Simulation summary

Task: estimate the DFT (r2SCAN) result for Sr2Ca2Ga3 [C2/m].
Answer: EFG V_zz (Sr) 2.96 ×10²¹ V/m², (V_xx − V_yy)/V_zz at the Sr site 0.49, unsigned quadrupole coupling constant (QCC) of Sr 21.8 MHz, highest pure quadrupole resonance frequency of strontium 3.57 MHz, EFG V_zz (Ca) -0.99 ×10²¹ V/m² and (V_xx − V_yy)/V_zz at the Ca site 0.13